Formula & System & Functional & Remark & Result \\
\hline
a-GaZnO (Ga:Zn = 1:5) & Zn atom (with a share of the trapped electrons; neighbours O at 1.96 and 2.05 Å; nearest metal Zn at 2.41 Å; 4.02 Å from the defect) at interstitial H (charge -1; as a hydroxyl; nearest metals Zn at 2.4 Å, Zn at 2.4 Å, Zn at 2.6 Å, Zn at 2.6 Å and Zn at 2.7 Å) & r2SCAN meta-GGA & such values missed their lab check; a learned potential made the glass; metals trap two of the electrons, and in HSE06 such forms are almost never as stable as charge +1; includes a lasting rearrangement of the glass; the sign means little, as η is near 1 & electric quadrupole interaction constant C_Q(⁶⁷Zn) 38.8 MHz; electric-field-gradient (EFG) asymmetry η 0.87 \\
amorphous oxide with a metal composition of In:Ga:Zn = 3:1:2 & Zn atom (bonded to 4 O at 1.93 to 2.12 Å), defect-free, quenched sample 5 & r2SCAN meta-GGA & such values missed their lab check; a learned potential made the glass & electric quadrupole interaction constant C_Q(⁶⁷Zn) -21.8 MHz; electric-field-gradient (EFG) asymmetry η 0.80 \\
amorphous oxide with a metal composition of In:Ga:Zn = 2:1:2 & Zn atom (bonded to 4 O at 1.97 to 2.00 Å), defect-free, quenched sample 1 & r2SCAN meta-GGA & such values missed their lab check; a learned potential made the glass & electric quadrupole interaction constant C_Q(⁶⁷Zn) 16.1 MHz; electric-field-gradient (EFG) asymmetry η 0.64 \\
InGaZnO4 quenched into the amorphous state at 3 K ps⁻¹ & Zn atom (bonded to 4 O; 3.82 Å from the defect) (the lower in coupling of 2 such) at an O vacancy holding two H (charge 0; as two H on metals; the missing O was bonded to 2 In, 1 Ga and 1 Zn; nearest metals Ga at 1.7 Å, Zn at 2.0 Å, In at 2.2 Å, In at 2.6 Å and Zn at 3.3 Å) & r2SCAN meta-GGA & such values missed their lab check; a learned potential made the glass & electric quadrupole interaction constant C_Q(⁶⁷Zn) -16.1 MHz; electric-field-gradient (EFG) asymmetry η 0.53 \\
amorphous oxide with a metal composition of In:Ga:Zn = 1:1:4 & Zn atom (bonded to 4 O; 4.00 Å from the defect) at an O vacancy holding one H (charge -1; as H on metal; the missing O was bonded to 1 In and 3 Zn; nearest metals Ga at 1.5 Å, In at 1.8 Å, Zn at 2.5 Å, Zn at 2.6 Å and Zn at 3.3 Å) & HSE06 on r2SCAN geometries & such values missed their lab check; a learned potential made the glass; metals trap two of the electrons, and in HSE06 such forms are almost never as stable as charge +1 & electric quadrupole interaction constant C_Q(⁶⁷Zn) 16.3 MHz \\
a-GaZnO (Ga:Zn = 1:2) & Zn atom (bonded to 4 O; 3.95 Å from the defect) at an O vacancy holding two H (charge 0; as two H on metals; the missing O was bonded to 1 Ga and 3 Zn; nearest metals Zn at 1.6 Å, Ga at 1.9 Å, Zn at 1.9 Å, Zn at 3.0 Å and Zn at 3.2 Å) & r2SCAN meta-GGA & such values missed their lab check; a learned potential made the glass & electric quadrupole interaction constant C_Q(⁶⁷Zn) 23.6 MHz; electric-field-gradient (EFG) asymmetry η 0.69 \\
amorphous oxide with a metal composition of In:Ga:Zn = 4:2:3 & Zn atom (bonded to 4 O at 1.89 to 2.03 Å), defect-free, quenched sample 3 & r2SCAN meta-GGA & such values missed their lab check; a learned potential made the glass & electric quadrupole interaction constant C_Q(⁶⁷Zn) 15.6 MHz; electric-field-gradient (EFG) asymmetry η 0.55 \\
amorphous oxide with a metal composition of In:Ga:Zn = 5:1:6 & Zn atom (bonded to 4 O at 1.88 to 2.05 Å), defect-free, quenched sample 1 & r2SCAN meta-GGA & such values missed their lab check; a learned potential made the glass; the sign means little, as η is near 1 & electric quadrupole interaction constant C_Q(⁶⁷Zn) 22.4 MHz; electric-field-gradient (EFG) asymmetry η 0.99 \\
amorphous oxide with a metal composition of In:Ga:Zn = 2:2:1 & Zn atom (bonded to 4 O at 1.89 to 2.12 Å), defect-free, quenched sample 2 & r2SCAN meta-GGA & such values missed their lab check; a learned potential made the glass; the sign means little, as η is near 1 & electric quadrupole interaction constant C_Q(⁶⁷Zn) -19.5 MHz; electric-field-gradient (EFG) asymmetry η 0.94 \\
a-InZnO (In:Zn = 1:3) & Zn atom (bonded to 4 O; to 5 O without the defect; 2.42 Å from the defect) at an O vacancy holding one H (charge -1; as H on metal; the missing O was bonded to 1 In and 3 Zn; nearest metals Zn at 2.0 Å, Zn at 2.1 Å, Zn at 2.4 Å, In at 2.5 Å and Zn at 3.1 Å) & r2SCAN meta-GGA & such values missed their lab check; a learned potential made the glass; it may ionize in a larger cell; metals trap two of the electrons, and in HSE06 such forms are almost never as stable as charge +1; includes a lasting rearrangement of the glass; the sign means little, as η is near 1 & electric quadrupole interaction constant C_Q(⁶⁷Zn) 24.5 MHz; electric-field-gradient (EFG) asymmetry η 0.91 \\
amorphous oxide with a metal composition of In:Ga:Zn = 1:3:6 & Zn atom (bonded to 5 O; 3.78 Å from the defect) at an O vacancy (charge 0; the missing O was bonded to 1 In, 1 Ga and 2 Zn; nearest metals Ga at 1.7 Å, Zn at 1.7 Å, Zn at 1.9 Å, In at 2.8 Å and Ga at 3.5 Å) & r2SCAN meta-GGA & such values missed their lab check; a learned potential made the glass & electric quadrupole interaction constant C_Q(⁶⁷Zn) 14.1 MHz; electric-field-gradient (EFG) asymmetry η 0.27 \\
amorphous In-Zn oxide (In:Zn = 2:1) & Zn atom (with a share of the trapped electrons; neighbours O at 2.02, 2.04 and 2.11 Å; nearest metal In at 2.65 Å; 3.28 Å from the defect) at interstitial H (charge -1; as a hydroxyl; nearest metals In at 2.5 Å, Zn at 2.6 Å, In at 2.7 Å, In at 2.9 Å and In at 2.9 Å) & r2SCAN meta-GGA & such values missed their lab check; a learned potential made the glass; it may ionize in a larger cell; metals trap two of the electrons, and in HSE06 such forms are almost never as stable as charge +1; includes a lasting rearrangement of the glass; the sign means little, as η is near 1 & electric quadrupole interaction constant C_Q(⁶⁷Zn) 13.8 MHz; electric-field-gradient (EFG) asymmetry η 0.89 \\
a-InZnO (In:Zn = 1:2) & Zn atom (bonded to 4 O; 3.73 Å from the defect) at an O vacancy (charge 0; the missing O was bonded to 2 In and 2 Zn; nearest metals In at 1.5 Å, Zn at 1.9 Å, In at 2.6 Å, Zn at 3.0 Å and Zn at 3.0 Å) & HSE06 on r2SCAN geometries & such values missed their lab check; a learned potential made the glass & electric quadrupole interaction constant C_Q(⁶⁷Zn) 17.9 MHz \\
amorphous Ga-Zn oxide (Ga:Zn = 1:1) & Zn atom (bonded to 4 O at 1.87 to 2.02 Å), defect-free, quenched sample 1 & HSE06 on r2SCAN geometries & such values missed their lab check; a learned potential made the glass & electric quadrupole interaction constant C_Q(⁶⁷Zn) -18.8 MHz \\
amorphous oxide with a metal composition of In:Ga:Zn = 5:1:3 & Zn atom (bonded to 5 O; to 4 O without the defect; 3.89 Å from the defect) at interstitial H (charge -1; as a hydroxyl; nearest metals Zn at 2.4 Å, Zn at 2.5 Å, In at 2.5 Å, In at 2.9 Å and In at 3.3 Å) & HSE06 on r2SCAN geometries & such values missed their lab check; a learned potential made the glass; it may ionize in a larger cell; metals trap two of the electrons, and in HSE06 such forms are almost never as stable as charge +1; includes a lasting rearrangement of the glass; the sign means little, as η is near 1 & electric quadrupole interaction constant C_Q(⁶⁷Zn) -20.2 MHz \\
amorphous oxide with a metal composition of In:Ga:Zn = 2:1:1 & Zn atom (bonded to 4 O at 1.93 to 2.03 Å), defect-free, quenched sample 1 & r2SCAN meta-GGA & such values missed their lab check; a learned potential made the glass & electric quadrupole interaction constant C_Q(⁶⁷Zn) -15.5 MHz; electric-field-gradient (EFG) asymmetry η 0.30 \\
amorphous oxide with a metal composition of In:Ga:Zn = 1:3:2 & Zn atom (bonded to 4 O at 1.92 to 2.02 Å), defect-free, quenched sample 3 & r2SCAN with semicore states & such values missed their lab check; a learned potential made the glass; the sign means little, as η is near 1 & electric quadrupole interaction constant C_Q(⁶⁷Zn) -14.6 MHz \\
amorphous oxide with a metal composition of In:Ga:Zn = 2:3:1 & Zn atom (bonded to 5 O; to 4 O without the defect; 3.55 Å from the defect) at interstitial H (charge +1; as a hydroxyl; nearest metals Ga at 2.4 Å, In at 2.6 Å, In at 2.9 Å, Zn at 3.0 Å and Ga at 3.1 Å) & LAK on r2SCAN geometries & such values missed their lab check; a learned potential made the glass; includes a lasting rearrangement of the glass & electric quadrupole interaction constant C_Q(⁶⁷Zn) 17.9 MHz \\
a-InZnO (In:Zn = 1:5) & Zn atom (bonded to 4 O; 3.08 Å from the defect) at an O vacancy (charge 0; the missing O was bonded to 1 In and 3 Zn; nearest metals Zn at 1.6 Å, Zn at 1.7 Å, In at 2.2 Å, Zn at 2.6 Å and Zn at 3.1 Å) & HSE06 on r2SCAN geometries & such values missed their lab check; a learned potential made the glass & electric quadrupole interaction constant C_Q(⁶⁷Zn) 19.4 MHz \\